Calculated properties

PBEsol+DMFT gives Ca3MnGa3Ge2 [P-62m] a calculated energy gap of 0.0 eV.
WC predicts that Mg3HfTiMnN6 [C2] has a calculated energy gap of 0.3 eV.